{"formula": "Al(SO4)F", "sg": "P-1, #2", "case": "(100) surface plane", "xc": "r²SCAN", "surface energy per unit area [J m⁻²]": 0.64}
{"formula": "Ga4Sb3As", "sg": "P-43m, #215", "case": "(110) surface plane", "xc": "r²SCAN+rVV10", "surface energy per unit area [J m⁻²]": 0.69}
{"formula": "BiP9", "sg": "P2_1/c, #14", "case": "(010) surface plane", "xc": "r²SCAN", "surface energy per unit area [J m⁻²]": 0.06}
{"formula": "nickel(II) sulfide (NiS)", "sg": "P4_2/m, #84", "case": "(210) surface plane, without spin polarization", "xc": "r²SCAN", "surface energy per unit area [J m⁻²]": 0.91}